Calculated properties

We ran r2SCAN+rVV10 on a substrate-free film comprising 5 (111) cation planes of the cubic ZrO2 crystal (P-43m) (symmetry-restricted, without adsorbates) (remark: not checked against measurements; keeps its phase only while its symmetry is held) and found that its mean nearest-neighbor cation–anion distance in cation layer 1 from the face with higher E_vac is 2.182 angstrom, its mean nearest-neighbor cation–anion distance in cation layer 2 from the face with higher E_vac is 2.177 angstrom, its mean nearest-neighbor cation–anion distance in cation layer 3 from the face with higher E_vac is 2.181 angstrom, its mean nearest-neighbor cation–anion distance in cation layer 4 from the face with higher E_vac is 2.178 angstrom and its mean nearest-neighbor cation–anion distance in cation layer 5 from the face with higher E_vac is 2.180 angstrom.

We ran r2SCAN+rVV10 on a freestanding (110)-oriented tetragonal HfO2 (P42/nmc) thin film with a thickness of 6 cation layers (indexed in a 3.6 × 3.6 × 5.2 Å basis, double-sided replacement of oxygen with NH, 2 per side per 26 Å² cell) (remark: not checked against measurements; it may have no barrier to the lower form; only metastable) and found that its avg. bond length (cation layer no. 1 from the surface, top/bottom avg.) is 2.121 angstrom, its avg. bond length (cation layer no. 2 from the surface, top/bottom avg.) is 2.149 angstrom and its avg. bond length (cation layer no. 3 from the surface, top/bottom avg.) is 2.143 angstrom.

When a free-standing (112) film of 8 cation layers cut from tetragonal (P42/nmc) Hf0.5Zr0.5O2 (indexed on a 3.6 × 3.6 × 5.2 Å cell, Hf and Zr in alternate planes, with 1 × (3 O replaced by 2 N) on each face per 37 Å² cell) is calculated with r2SCAN+rVV10 (remark: not checked against measurements; it may have no barrier to the lower form; only metastable), the mean nearest-neighbor cation–anion distance in cation layer 1 from the face with higher E_vac is 2.065 angstrom, the mean nearest-neighbor cation–anion distance in cation layer 2 from the face with higher E_vac is 2.155 angstrom, the mean nearest-neighbor cation–anion distance in cation layer 3 from the face with higher E_vac is 2.163 angstrom, the mean nearest-neighbor cation–anion distance in cation layer 4 from the face with higher E_vac is 2.127 angstrom, the mean nearest-neighbor cation–anion distance in cation layer 5 from the face with higher E_vac is 2.126 angstrom and the mean nearest-neighbor cation–anion distance in cation layer 6 from the face with higher E_vac is 2.173 angstrom.